| crystal | space group | theory | enthalpy of formation [eV atom⁻¹] |
|---|---|---|---|
| LaIr2Ga2 | I4/mmm, #139 | OFR2 | -0.78 |